First-principles data

Calculations on the (11-20) surface of RuCo3Cu (R3m) (5.1 Å film) with PBEsol+DMFT yield a maximum long-time d-shell magnetic moment in the paramagnetic phase of 1.279 μB, a largest instantaneous d-electron local moment of 1.757 μB and a quasiparticle mass enhancement of 2.689. Calculations on the (001) facet of Mg₅MnPt₆ (No. 71) (6.2 Å thick layer) with PBEsol+DMFT yield a maximum long-time d-shell magnetic moment in the paramagnetic phase of 3.914 μB and a largest instantaneous d-electron local moment of 4.012 μB. Calculations on a neutral Ga vacancy (11-fold site) in Mn3Ga4 (R-3m) (28-atom cell) with PBEsol+DMFT yield a maximum long-time d-shell magnetic moment in the paramagnetic phase of 2.970 μB and a largest instantaneous d-electron local moment of 3.251 μB. With PBEsol+DMFT, we obtain for a neutral Nb vacancy in Ta5NbN3 (R3) (36-atom cell) a maximum long-time d-shell magnetic moment in the paramagnetic phase of 0.041 μB and a largest instantaneous d-electron local moment of 1.680 μB. With PBEsol+DMFT, we obtain for a (10-11) film of Ni2AuIn4 (about 7 Å thick (on the ordered crystal's own axes), with Sn for the outermost In) a maximum long-time d-shell magnetic moment in the paramagnetic phase of 0.057 μB, a largest instantaneous d-electron local moment of 0.951 μB and a quasiparticle mass enhancement of 1.133. Calculations on ZrNbSi2Bi2 (P4mm) with PBEsol+DMFT yield a maximum long-time d-shell magnetic moment in the paramagnetic phase of 0.065 μB, a largest instantaneous d-electron local moment of 1.742 μB and a quasiparticle mass enhancement of 1.040. Calculations on a neutral Fe vacancy in CdFe2O4 (I41/amd) (28-atom cell) with PBEsol+DMFT yield a maximum long-time d-shell magnetic moment in the paramagnetic phase of 4.721 μB and a largest instantaneous d-electron local moment of 4.747 μB. Calculations on a (110) film of MnAl4 (about 9 Å thick ({210} on the underlying cubic axes)) with PBEsol+DMFT yield a maximum long-time d-shell magnetic moment in the paramagnetic phase of 1.986 μB and a largest instantaneous d-electron local moment of 2.589 μB. Calculations on Co₃RhAs₄S₄ (No. 146) with PBEsol+DMFT yield a maximum long-time d-shell magnetic moment in the paramagnetic phase of 0.000 μB and a largest instantaneous d-electron local moment of 1.324 μB. With PBEsol+DMFT, we obtain for NbSn₂ (No. 140) a maximum long-time d-shell magnetic moment in the paramagnetic phase of 0.163 μB, a largest instantaneous d-electron local moment of 1.747 μB and a quasiparticle mass enhancement of 1.097. With PBEsol+DMFT, we obtain for a neutral Mo vacancy in TiV2MoN4 (P3m1) (32-atom cell) a maximum long-time d-shell magnetic moment in the paramagnetic phase of 0.621 μB and a largest instantaneous d-electron local moment of 1.851 μB. With PBEsol+DMFT, we obtain for a neutral Fe vacancy defect (VFe) in FeMn₂S₄ (No. 8) (cell size N_atoms = 28) a maximum long-time d-shell magnetic moment in the paramagnetic phase of 3.789 μB and a largest instantaneous d-electron local moment of 3.936 μB. With PBEsol+DMFT, we obtain for MnGaGe (No. 129) a maximum long-time d-shell magnetic moment in the paramagnetic phase of 2.440 μB and a largest instantaneous d-electron local moment of 2.921 μB. With PBEsol+DMFT, we obtain for a neutral Ag antisite on the Cr site (AgCr) in Cr₄AgZnS₈ (No. 119) (cell size N_atoms = 28) a maximum long-time d-shell magnetic moment in the paramagnetic phase of 3.043 μB and a largest instantaneous d-electron local moment of 3.277 μB. Calculations on an As atom occupying a Mn lattice site (AsMn) in AlB2-type MnB₂ (1 out of 8) with PBEsol+DMFT (remark: not the ground state) yield a maximum long-time d-shell magnetic moment in the paramagnetic phase of 2.582 μB and a largest instantaneous d-electron local moment of 3.037 μB. With PBEsol+DMFT, we obtain for the (101) surface of SrFe2P2 (I4/mmm) (7.1 Å film) a maximum long-time d-shell magnetic moment in the paramagnetic phase of 1.487 μB, a largest instantaneous d-electron local moment of 2.070 μB and a quasiparticle mass enhancement of 3.028.